DFT results

DFT (r2SCAN) predicts that rhombohedral Hf8C4N (R-3m, No. 166) has an avg. Im ε_inter for λ from 800 to 2500 nm of 33.